Simulation summary

Q: What does PBEsol give for tetragonal Sn<sub>4</sub>Ni<sub>5</sub>CoZr<sub>4</sub> (space group #111)?
A: The ρ is 8.48 g/cc and the electronic density of states at the Fermi level N(E<sub>F</sub>) is 0.47 per eV per atom.

Q: What does r2SCAN+rVV10 give for tetragonal Cu<sub>4</sub>TlS<sub>3</sub> (space group #123)?
A: The ρ is 6.73 g/cc, the energy relative to competing phases is 5 meV/atom, the E<sub>coh</sub> per atom is 3.81 eV atom⁻¹ and the electronic density of states at the Fermi level N(E<sub>F</sub>) is 0.44 per eV per atom.

Task: estimate the r2SCAN+rVV10 result for monoclinic Au<sub>2</sub>SiS<sub>4</sub> (space group #10).
Answer: ρ 5.32 g/cc, energy relative to competing phases 85 meV/atom and E<sub>coh</sub> per atom 3.82 eV atom⁻¹

Task: estimate the PBE result for monoclinic Co<sub>2</sub>Y<sub>5</sub>C<sub>8</sub>Cl<sub>2</sub> (space group #6).
Answer: ρ 4.34 g/cc, energy relative to competing phases 55 meV/atom, E<sub>coh</sub> per atom 6.32 eV atom⁻¹ and electronic density of states at the Fermi level N(E<sub>F</sub>) 0.33 per eV per atom

Task: estimate the r2SCAN result for orthorhombic CuRb<sub>2</sub>F<sub>4</sub> (space group #64).
Answer: ρ 4.32 g/cc, energy relative to competing phases -28 meV/atom and E<sub>coh</sub> per atom 3.82 eV atom⁻¹

Task: estimate the r2SCAN result for rhombohedral Au<sub>4</sub>K<sub>3</sub> (space group #166).
Answer: ρ 7.27 g/cc, energy relative to competing phases 21 meV/atom, E<sub>coh</sub> per atom 2.66 eV atom⁻¹ and electronic density of states at the Fermi level N(E<sub>F</sub>) 0.27 per eV per atom

Q: What does PBE give for Rh3Sn (space group I4/mmm)?
A: The ρ is 11.47 g/cc, the E<sub>coh</sub> per atom is 5.35 eV atom⁻¹ and the electronic density of states at the Fermi level N(E<sub>F</sub>) is 0.73 per eV per atom.

Task: estimate the r2SCAN+rVV10 result for cubic HgTlF<sub>3</sub> (space group #221).
Answer: ρ 8.42 g/cc, energy relative to competing phases 67 meV/atom and E<sub>coh</sub> per atom 2.87 eV atom⁻¹